Simulation summary

| compound | case | functional | remark | initial-state contribution to the Zn 1s binding energy shift from the average over Zn atoms in the defect-free film [eV] | ΔE<sub>B</sub>(Zn 1s, initial state) with respect to the same site in the defect-free cell [eV] |
|---|---|---|---|---|---|
| amorphous InGaZnO<sub>4</sub> | Zn atom (bonded to 3 O and 1 H; to 4 O without the defect; 1.88 Å from the defect) at an O vacancy holding one H (charge +1; as H on metal; the missing O was bonded to 1 In, 2 Ga and 1 Zn; nearest metals Ga at 1.9 Å, Zn at 2.1 Å, In at 2.3 Å, Ga at 2.5 Å and Ga at 2.9 Å) | DFT (r2SCAN) | not checked against measurements; a learned potential made the glass; without the cell's charged background, about 0.2 eV higher per unit of positive charge; with the core hole its sign may differ | 0.63 | 0.67 |